Calculated properties

According to RPBE on rescaled r2SCAN geometries, Cl(i) in scandium trialuminide (Al3Sc) in Pm-3m (minimum-energy configuration, Cl uptake from Cl2 gas) (remark: not checked against measurements) has a solution energy without ZPE correction of 3.40 eV and an energy of solution corrected for zero-point vibrations using r2SCAN frequencies of 3.42 eV.